Q: What does DFT-r2SCAN give for Al4CON2 (101) (I-42m) (top layer half a plane of O, then Al, from the bulk band edges)?
A: The electron affinity is 2.98 eV.

Q: What does DFT-r2SCAN give for Bi2O(SO4)2 (001) (P-1) (top layer O, then O and O, from the bulk band edges)?
A: The ionization potential is 8.01 eV.

Q: What does DFT-HSE06 give for a chlorine–chlorine defect pair (Cl_O–Cl_O) in alpha-Al2O3 (R-3c) (remark: at or just beyond a band edge in HSE06)?
A: The transition level above valence band (0/-1) is 8.31 eV and the transition level below conduction band (0/-1) is -0.20 eV.

Task: estimate the DFT-r2SCAN result for TbAl4 (001) (Imma) (top layer half a plane of Al, then TbAl).
Answer: work function 4.06 eV

Task: estimate the DFT-r2SCAN result for As on Si's site next to interstitial O in alpha-quartz SiO2 (P3221).
Answer: transition level above valence band (+1/0) 1.25 eV and transition level above valence band (0/-1) 2.10 eV

Q: What does DFT-r2SCAN give for C migration by the interstitial mechanism in SnO2 (P42/mnm) (rutile, charge +4)?
A: The migration barrier (along [0 0 1]) is 1.00 eV and the upper bound on the migration barrier (in all three dimensions) is 2.03 eV.

Q: What does r2SCAN with HSE06 band edges give for an interstitial hydrogen atom in Sr6TiO8 (Fm-3m) (in the growth that favours it most)?
A: The formation energy with Fermi level at valence band top (charge +1) is -2.42 eV and the formation energy with Fermi level at valence band top (charge -1) is 4.65 eV.

Task: estimate the DFT-HSE06 result for silicon incorporated on the boron sublattice in Ca5(BO3)3F (Cm) (site 4b at 0.42 0.3 0.05).
Answer: transition level above valence band (+1/-1) 4.82 eV and transition level below conduction band (+1/-1) 1.22 eV